Computed values

crystal  case  method  remark  result
Mn-doped Σ11(113)[1-10] symmetric tilt grain boundary in bcc Mo  1.01 solute atoms/nm²  DFT (r2SCAN)  this method missed its lab check  E_seg at the most stable site (reference: most stable site in bulk Mo, negative = bound) -0.69 eV
Cl diffusion along the coincidence interface of Mo(110) with Ru(0001)  matched at 15:16 surface cells, rotated by 24.7°, Ru strained by 3% and 0.9%  DFT (r2SCAN)  this method missed its lab check; an idealized interface  energy change on segregation from the lowest-energy site in bulk Mo (negative if energetically favourable) -1.38 eV
C diffusion along the coincidence interface of Mo(110) with TiN(001)  domain-matched at 12:10 surface unit cells, 26.2° twist, TiN carrying strains of -1.9% and -4.1%  RPBE  the same calculation in r2SCAN missed its lab check; an idealized interface  energy change on segregation from the lowest-energy site in bulk Mo (negative if energetically favourable) -2.40 eV